Simulation summary

Within r²SCAN, MgZnGe2O6 (C2/c) (calculated at 600 K) is found to have a lattice thermal conductivity along the a axis within a single 100 nm grain of 2.2 W/(m K), a b-axis κph within one 100 nm crystallite of 1.8 W/(m K) and an intragrain lattice thermal conductivity along c for a grain size of 100 nm of 3.0 W/(m K).
PbMnO(BO3) (Pnma) was studied in r2SCAN+U and HSE06, where its static dielectric constant ε0 equals 15.0.
SrCo2SbF8 (P-1) was studied in r2SCAN+U (remark: has imaginary modes; without LO-TO splitting), where its highest optical phonon frequency at Γ equals 405 cm-1.
Tl2GeS3 (P-1) was studied in r2SCAN+rVV10, where its nearest-neighbour bond length d(Ge–S) equals 2.17 angstrom and its nearest-neighbour bond length d(Tl–S) equals 2.99 angstrom.
BaAu2SnS4 (I222) (calculated at 300 K) was studied in r2SCAN+rVV10, where its median heat-carrier MFP equals 15 nm, its median velocity of the phonons responsible for heat conduction equals 1.2 km/s and its median lifetime of heat-carrying phonons equals 12 ps.
Se2S (C2) was studied in r2SCAN and r2SCAN+rVV10, where its refractive index for light polarized along the b axis equals 2.491, its na equals 2.681 and its refractive index for polarisation parallel to the c-axis equals 3.344.
Within r2SCAN+rVV10, Cs2La2CeS6 (C2/m) (calculated at 600 K) is found to have a cutoff frequency for 50% of the phonon heat transport of 59 cm-1 and a cutoff frequency for 90% of the phonon heat transport of 115 cm-1.
Hf2ZrN4 (Cmcm) (calculated at 600 K) was studied in r²SCAN, where its frequency at 50% cumulative lattice thermal conductivity for 100 nm grains equals 120 cm-1 and its frequency at 90% cumulative lattice thermal conductivity for 100 nm grains equals 285 cm-1.